Simulation summary

CoNi$_5$O$_8$ [F-43m] (biaxial ε$_∥$ = -2%, (111) plane) was studied in r²SCAN (remark: doubtful: the cells may be in different spin or electronic states, so their differences needn't come from the stated change), where its net magnetic moment μ equals 0.64 Bohr magnetons per atom.